Computed values

compound & case & method & remark & result \\
\hline
HCOOH* dissociation to HCOO* and H* on the Rh(111) surface with 1.9 preadsorbed EtCp ligands per nm² & 1.57 nm² cell & RPBE//rev-vdW-DF2 & - & reverse activation barrier from the separately adsorbed products 0.96 eV \\
zinc-blende GaP & point defect $\mathrm{Nb_{Ga}}$, charge +1, spin 1/2, about D2d symmetry, nucleus: P with 4 Ga at 2.35 to 2.36 Å, 4.55 Å from the atom with the most spin, mean of 4 alike & r2SCAN on HSE06 geometries & - & net spin on the atom (in its Voronoi cell) 0.002 electrons \\
bare Pt(111) & C atom (bonded to 2 H, O and C) of intact adsorbed EtOH, coverage 0.94 per nm² & PBEsol ΔSCF on r2SCAN+rVV10 geometries & not checked against measurements & core-level C 1s binding-energy shift (relative to C bonded to 2 H, O and C in gaseous EtOH, after adding the adsorbate-free surface's work function) -0.88 eV \\
amorphous phase of In-Ga-Zn-O with 3:2:1 cation stoichiometry & Ga atom (bonded to 5 O; 3.75 Å from the defect) at interstitial H (charge -1; as H on metal; nearest metals Ga at 1.5 Å, In at 2.3 Å, Ga at 3.4 Å, Ga at 3.7 Å and Zn at 3.8 Å) & LAK on r2SCAN geometries & such values missed their lab check; a learned potential made the glass; usually not the lowest form at this charge; includes a lasting rearrangement of the glass & quadrupole coupling C_Q of ⁷¹Ga 13.6 MHz \\
reaction Cu(vtms)* → Cu* + vtms* on Cu(111) & vtms: vinyltrimethylsilane, SiC5H12 & RPBE//rev-vdW-DF2 & this method puts whole depositions too far uphill & reaction energy (each species adsorbed separately) 1.13 eV \\
an As vacancy near the interface of Al2O3 on cation-terminated In0.5Ga0.5As(001) & 7.9 Å into the In0.5Ga0.5As from interface 1, the upper cation-terminated (001) face of In0.5Ga0.5As against Al2O3, at a site bonded to 2 Ga + 2 In, Fermi level at the VBM of In0.5Ga0.5As, against grey As & r²SCAN & one site in one model; not checked against measurements & formation energy (charge +1) 2.39 eV; formation energy (charge 0) 2.88 eV; formation energy (charge -2) 4.20 eV \\
amorphous Ga-Zn mixed oxide with a molar Ga-to-Zn ratio of 1:5 & O atom (bonded to 1 Ga and 3 Zn; 3.39 Å from the defect) at interstitial H (charge +1; as a hydroxyl; nearest metals Zn at 2.4 Å, Zn at 2.6 Å, Zn at 3.1 Å, Ga at 3.1 Å and Zn at 3.1 Å) & r²SCAN & such values missed their lab check; a learned potential made the glass; the sign means little, as η is near 1 & quadrupole coupling C_Q of ¹⁷O 3.18 MHz; field-gradient asymmetry η 0.92 \\
a regular Hf-O bond near the interface of orthorhombic HfO2(100) on amorphous SiO2 & 0.6 Å into the orthorhombic HfO2 from interface 1, total charge 0, reaction: Hf-O + H2O → Hf-OH + H-O & HISS & one path at one site in one model; not checked against measurements & reaction energy (final less initial state) 0.06 eV \\